Simulation summary

Crystal; Symmetry; Case; Method; Normal displacement across the fault (positive for expansion) [Å]
GaP; #216; antiphase boundary with (110) as its boundary plane, laterally displaced from the ideal structure; r2SCAN meta-GGA; 0.02